With HSE06 on r2SCAN geometries, we obtain for a Ga atom (bonded to 4 O; 3.47 Å from the defect) at an O vacancy (charge 0; the missing O was bonded to 1 In, 1 Ga and 1 Zn; nearest metals Ga at 1.6 Å, Zn at 1.6 Å, In at 1.9 Å, Ga at 3.5 Å and Ga at 3.6 Å) in amorphous InGaZnO4 generated with a cooling rate of 3 K/ps (remark: such values missed their lab check; a learned potential made the glass) a C_Q(⁷¹Ga) of 19.6 MHz.
With r2SCAN+rVV10, we obtain for a C atom (in C5H7O2; bonded to 3 H and C; one of 2 alike) of reacted acetylacetone (enol) (split into C5H7O2 (on Zn) and H (on O)) on pristine wurtzite ZnO(10-10) (coverage 0.75 per nm²) (remark: other products may be lower) a shortest C–H bond length of 1.09 Å, a longest C–H bond length of 1.10 Å, a bond length d(C-C) of 1.49 Å and a vertical distance above the highest heavy atom of the adsorbate-free surface of 3.0 Å.